Computed values

[PBEsol ΔSCF on r²SCAN+rVV10 geometries] hydroxylated wurtzite ZnO(0001) (5.6 bridging OH/nm²), surface Zn atom (bonded to 3 O, and to C and Zn of the adsorbate; 1.2 Å below the adsorbate-free surface's top heavy atom) beside intact adsorbed ZnEt2, θ = 0.92 nm⁻² (remark: its lab check passed, but had no case like this; the slab has an unscreened polarization field; the slab's own field lowers the top's lines by roughly 0.2 eV against the substrate's; at best metastable, as a reacted form is lower; a bond of the surface opens): ΔBE(Zn 2p3/2) vs. the substrate peak = 0.60 eV
[harmonic transition-state theory on r²SCAN+rVV10//rev-vdW-DF2] the reaction Ir(C2H4)2(Cp)* → Ir(C2H4)2* + (Cp)* on Ir(211) precovered with 5.5 H per nm², 1.82 nm² cell (remark: the same calculation in rev-vdW-DF2 missed its lab check on clean surfaces' barriers; the barrier may be far too high, as the path may not begin at the reactant's lowest pose; may be too fast, as any rise to the separated fragments isn't counted): base-10 logarithm of the reaction probability per incident gas molecule at 300 °C, if not blocked by the layer = 0.0
[CCSD(T)//ωB97X-D3(BJ)] the gas-phase protolysis RuCl2(CO)3 + HCOOH → Ru(HCOO)Cl(CO)3 + HCl (remark: the same calculation in ωB97M-V missed its lab check on transition metals' reaction enthalpies): enthalpy of reaction at 298 K = -53.9 kJ/mol
[r²SCAN+rVV10 on r²SCAN geometries] one Cu atom incorporated in the a-SiC:H network with 42% H, charge q = +1, average of all cells (remark: not checked against measurements; the glass is a bond-switching model): migration barrier over 10 Å from the lowest-energy site = 1.41 eV
[optB88-vdW//rev-vdW-DF2] the reaction Si2H6* → SiH3SiH2* + H* on Ru(10-15) precovered with 2.4 Me-amd per nm², 1.69 nm² cell, Me-amd: N,N'-dimethylacetamidinate (remark: not checked against measurements; an adsorbate has partly split; an adsorbed state may be short-lived; it may split as it lands): surface reaction energy ΔE, each adsorbate in its own cell = -0.55 eV
[rev-vdW-DF2//r²SCAN+rVV10] H-covered 4H-SiC(11-20), neutral O atom on C's site, 1.07 nm² cell (remark: r2SCAN+rVV10 missed its lab check; includes a rearrangement of the surface; other bonds change too; the dopant has lost some of that site's bonds): E(top layer) − E(layer 5), negative if segregation is favourable = -0.80 eV, segregation energy from the fifth atomic layer to the second atomic layer (negative if favourable) = -0.54 eV
[rev-vdW-DF2] AlH(CH3)I* → Al(CH3)I* + H* step on a θ-CuAl2(101) slab with mixed Al/Cu termination (remark: this method puts whole depositions too far uphill): surface reaction energy ΔE, each adsorbate in its own cell = -0.09 eV
[HSE06 ΔSCF on r²SCAN+rVV10 geometries] amorphous Si3N4 slab with 4.3 F/nm² and 4.3 NH/nm² on its surface, Hf atom (bonded to 4 Cl, and to N of the surface) of intact adsorbed HfCl4, θ = 0.86 nm⁻² (remark: its lab check passed, but had no case like this; one small patch, and a learned potential made the glass; the surface is metastable, as it has a lower form; its calibration, in a metal, may not carry over; less sure for a transition metal in a compound): BE(Hf 4f7/2) relative to E_vac of the surface prior to adsorption (single-line experimental calibration) = 22.31 eV
[PBEsol ΔSCF on r²SCAN+rVV10 geometries] bare InP(110), N atom (bonded to H and 2 Si, and to In of the surface) of intact adsorbed SiMe3(NHSiMe3), coverage 0.68 per nm² (remark: not checked against measurements): N 1s CLS vs. N bonded to H and 2 Si in gas-phase SiMe3(NHSiMe3) = 0.31 eV
[r²SCAN with HSE06 band edges] BN (boron nitride) [F-43m], lithium at the boron position: highest stable defect charge state = 1 e, lowest value of q among the stable charge states = -2 e
[HSE06-D3(BJ)//r²SCAN+rVV10] Cl-covered Si0.5Ge0.5(100) surface (2×1, 1 Cl on each dimer atom), etch step (*Ge)(*Si)GeCl2 + H(g) → (*Si)GeHCl2 + *Ge• (H• breaking the Ge-Ge back bond; once the site has reacted with 1 Cl2), at a site with one Ge that starts bonded to Cl at 2.18, Cl at 2.27, Si at 2.44 and Ge at 2.52 Å, whose 2.52 Å bond breaks, 1.22 nm² cell (remark: includes the strain of a crowded layer; its k-points omit Γ, so the gap may be too wide; one random arrangement of the alloy; other bonds change too): theoretical electronic gap of the thin slab model with surface-bound products, counting surface states = 1.04 eV
[optB86b-vdW on r²SCAN geometries] NbC (niobium(IV) carbide) [Fm-3m], bismuth diffusion by exchange with a vacancy, Nb-site substitutional–vacancy pair, vacancy also on the Nb site (remark: the same calculation in r2SCAN missed its lab check; an upper bound): Q at fixed vacancy concentration = 3.40 eV
[r²SCAN molecular dynamics] fluorinated monoclinic HfO2(-111) surface with 18.3 F atoms per nm², one impact of a neutral 5 eV Cl atom, incident along the surface normal, aim point 0.1 Å from the topmost Hf, trajectory 0.54 Å from F (1.8 Å above the top) and 0.10 Å from a top Hf, T = 0 K (remark: one trajectory, not a mean): maximum depth d_max of Cl below the topmost host atom (negative above it) = -2.04 Å, smallest projectile–F internuclear distance during the collision = 1.75 Å, smallest projectile–Hf internuclear distance during the collision = 2.52 Å, smallest projectile–O internuclear distance during the collision = 2.33 Å
[r²SCAN] cubic cerium(IV) oxide, boron at the oxygen position: nearest-neighbour distance d_NN of B (neighbour: O), charge +5 = 1.39 Å, magnitude of the B displacement from its lattice site for defect charge +5 = 1.47 Å
[harmonic transition-state theory on rev-vdW-DF2] the reaction Mo(CH2CHCH2)Cp(CO)2* → Mo(CH2CCH2)Cp(CO)2* + H* on Mo(321) precovered with 6.6 CO per nm², 1.67 nm² cell (remark: this method missed its lab check on clean surfaces' barriers; an adsorbate's ring lies on the surface, and has nearly left its metal; the barrier may be far too high, as the path may not begin at the reactant's lowest pose; may be too fast, as any rise to the separated fragments isn't counted): log10 k_fwd (s⁻¹) at 200 °C = 5.1, log10 k_fwd (s⁻¹) at 300 °C = 6.5, log10 k_fwd (s⁻¹) at 400 °C = 7.5
[RPBE on r²SCAN geometries] Ta2C (tantalum hemicarbide) [P-3m1], vanadium diffusion by exchange with a vacancy, Ta-site substitutional–vacancy pair, vacancy also on the Ta site (remark: the same calculation in r2SCAN missed its lab check): Q at fixed vacancy concentration = 3.07 eV
[r²SCAN] ZrB2 (zirconium diboride) [P6/mmm], interstitial oxygen diffusion, highest saddle point along the three-dimensional migration path, O adjacent to 2 B and 3 Zr: QTAIM atomic charge q(O) = -1.34 e, O Bader volume = 7.8 Å³
[r²SCAN] Ta5N6 [P6_3/mcm], interstitial palladium (remark: not checked against measurements; the ideal crystal is unstable in this method): solution energy of Pd relative to bulk Pd = 4.05 eV
[r²SCAN+rVV10 + harmonic transition-state theory on rescaled r²SCAN geometries and vibrations] ZrN (zirconium mononitride) [Fm-3m], interstitial helium diffusion, in a 1 bar helium atmosphere, treated as a dilute solid solution with no compound phases (remark: not checked against measurements): common logarithm of the permeability coefficient in atoms per metre per second at 100 °C = -53.1, common logarithm of the permeability coefficient in atoms per metre per second at 400 °C = -22.2, common logarithm of the permeability coefficient in atoms per metre per second at 800 °C = -7.9
[PBEsol ΔSCF on r²SCAN+rVV10 geometries] clean In0.5Ga0.5As(110), Si atom (in Cl3Si; bonded to 3 Cl, and to As of the surface) of reacted SiCl4 (split into Cl3Si (on As) and Cl (on Ga)), θ = 0.69 nm⁻² (remark: its lab check passed, but had no case like this; the alloy is an ordered stand-in; other products may be lower): BE(Si 2p3/2) relative to E_vac of the surface prior to adsorption (single-line experimental calibration) = 107.43 eV
[HSE06 at r²SCAN's lattice] hexagonal lanthanum(III) oxide [P-3m1], yttrium at the lanthanum position next to interstitial oxygen, charge state 0, 6-fold coordinated O site, C1 symmetry: length of the defect's O-O bond = 1.433 Å
[PBEsol on r²SCAN geometries] Si(100)-2×1 fully covered by Cl-Si-Si-Cl dimers, one impact of a neutral 50 eV Xe atom, normal-incidence trajectory, lateral offset 1.91 Å from Si (1.2 Å below top) and 0.14 Å from Si (2.5 Å below top), T = 0 K, evaluated when the force on the projectile is greatest (remark: not checked against measurements; one trajectory, not a mean): P.E. w.r.t. the resting slab and a non-interacting projectile = 14.58 eV
[r²SCAN+rVV10] N2O adsorbed on bare Cu(100), coverage 0.99 per nm², intact (remark: this method missed its lab check; at best metastable, as a reacted form is lower in r2SCAN+rVV10): energy of adsorption, negative when adsorption is favorable = -0.52 eV
[PBEsol on rescaled r²SCAN geometries] TaAs [I41md], free-standing 0.59 nm thick (001) film, 4 atomic layers, unlike faces with the top one Ta-terminated, with 8.4 H atoms/nm² adsorbed in an ordered layer on the top face, 300 K, current along the more conductive in-plane <100> axis (remark: not checked against measurements; functionals differ widely on its moments): ballistic electrical conductance per unit transverse length = 4.76 G₀/nm, area-specific ballistic conductance G_bal/A = 0.633 ×10¹⁵ S/m², ballistic conductance per area normalized to the bulk value = 15.6, fraction of bulk conductivity at the same constant scattering time = 9.74, percentage of ballistic conductance from the spin channel that dominates transport = 52 %, ballistic conductance relative to the clean film along the same crystal direction = 0.990
[HSE06 on r²SCAN geometries] amorphous ternary oxide containing indium and gallium in a mole ratio of 1 to 5, Ga atom (neighbours O at 1.89, 1.93, 1.93 and 2.14 Å; H at 1.65 Å; nearest metal Ga at 2.89 Å; 1.65 Å from the defect) at an O vacancy holding one H (charge +1; as H on metal; the missing O was bonded to 1 In and 2 Ga; nearest metals Ga at 2.0 Å, In at 2.1 Å, Ga at 3.0 Å, Ga at 3.1 Å and Ga at 3.6 Å) (remark: such values missed their lab check; a learned potential made the glass; the sign means little, as η is near 1): NQCC C_Q for Ga-71 = 19.4 MHz, asymmetry parameter η of the electric field gradient tensor = 0.90
[r²SCAN] interstitial O near the interface of Al2O3 on cation-terminated In0.5Ga0.5As(001), 9.0 Å into the In0.5Ga0.5As from interface 2, the lower cation-terminated (001) face of In0.5Ga0.5As against Al2O3, bonded to 1 As + 1 Ga at charge 0, bonded to 2 Ga + 2 In at charge -2, Fermi level at the VBM of In0.5Ga0.5As, against O2 molecules (remark: one site in one model; its depth differs with its charge; not checked against measurements): ΔH_f (q = -2) = 0.37 eV
[HSE06 ΔSCF on r²SCAN+rVV10 geometries] hydroxylated α-Al2O3(0001) (15.3 bridging OH/nm²), C atom (in C4H10Ga; bonded to 2 H, C and Ga; one of 2 alike) of the adsorbed product of the step O-H* + GaEt3 → O-GaEt2* + C2H6, θ = 0.73 nm⁻² (remark: not checked against measurements; the product may have lower forms): core-level binding-energy shift of C 1s with respect to C bonded to 2 H, C and Ga in GaEt3 vapor = -1.33 eV
[G0W0@ωB97X-D3(BJ)//ωB97X-D3(BJ)] gaseous RhHCl, name: chlorohydridorhodium (remark: not checked against measurements): ionization energy of occupied level 13, counted from the highest, degenerate levels grouped = 13.3 eV, ionization energy of occupied level 14, counted from the highest, degenerate levels grouped = 23.6 eV
[r²SCAN] C (carbon) [Fd-3m], mode I cleavage on (311), bulk interplanar distance at the cut d = 0.80 Å: energy per unit area to pull the two half-crystals rigidly apart by 0.15 Å = 0.768 J/m^2, energy per unit area to pull the two half-crystals rigidly apart by 0.3 Å = 2.672 J/m^2, energy per unit area to pull the two half-crystals rigidly apart by 0.45 Å = 5.214 J/m^2, energy per unit area to pull the two half-crystals rigidly apart by 0.55 Å = 7.075 J/m^2, energy per unit area to pull the two half-crystals rigidly apart by 0.6 Å = 8.023 J/m^2, energy per unit area to pull the two half-crystals rigidly apart by 0.8 Å = 11.099 J/m^2
[r²SCAN+rVV10//rev-vdW-DF2] CH3OH* dissociation into CH3O* + H* on the Rh(111) surface at an acac coverage of 1.9 nm⁻², 1.57 nm² cell, acac: acetylacetonate (remark: the same calculation in rev-vdW-DF2 missed its lab check on clean surfaces' barriers; the barrier may be too high, as the path starts above the reactants' lowest state; the slab's lower magnetic state isn't used; the clean surface's cell may differ in width): ΔE_a,app (covered − clean), with gas-phase reference states = -0.03 eV
[ωB97M-V/SMD//B3LYP-D4] fourth transition state in the aqueous cleavage of the Si-O bond of Si(NH2)3-OSiH3 (a cluster model of silicon oxynitride) by HF with H3PO4, 3 further explicit waters, etchant at 1 mol/L, its parts already together, associative path; at this point: Si-O forms and H transfer: Wiberg bond index (WBI) for the Si-O bond to the departing group = 0.74, IAO charge on the central Si atom = 1.87 e, IAO partial charge of the leaving oxygen atom = -1.01 e, forming-bond Si–O Wiberg index = 0.05
[DD-r²SCAN] 4H-silicon carbide, oxygen at the carbon position next to interstitial hydrogen, C_h site, net magnetic moment 0 μB when the charge is +3 and 1 μB when it is +2 (remark: one charge is never the lowest (negative U); the pair isn't bound at some charges; one vibration describes it poorly; such barriers missed their lab check, and real ones can be far lower): classical hole-capture energy barrier from the crossing of the configuration-coordinate curves, initial charge +2 = 0.31 eV, Marcus barrier height for hole trapping at the defect with charge +2 = 0.10 eV